DFT results

BaBi2Te4 in R-3m by DFT (LDA) → hole conductivity effective mass (directional harmonic mean) 0.161 m_e, VRH shear modulus G 22.58 GPa, E_Hill 57.50 GPa, C11 72.89 GPa, C12 20.43 GPa